Formula, Space group, Functional, B_0 [GPa], lab value
rocksalt PbSe, "Fm3̄m, No. 225", LDA, 59, bulk modulus = 54.1 GPa (298 K)